Calculated properties

HSE06-D3(BJ)//r2SCAN+rVV10 predicts that the reaction O-BEt2* + NH3 → O-BEt(NH2)* + C2H6 (co-reactant's ligand exchange; following O-H* + BEt3 → O-BEt2* + C2H6; the grafted B is bonded to one O of the surface) on OH-terminated α-cristobalite SiO₂(101) with 4.9 OH nm⁻² as single silanols (simulation cell of area 1.63 nm²) (remark: r2SCAN+rVV10 missed its lab check on barriers) has an activation barrier (from the adsorbed state) of 1.53 eV, a transition-state energy (relative to the separated reactants) of 0.64 eV and a reverse barrier (from the adsorbed products) of 1.83 eV.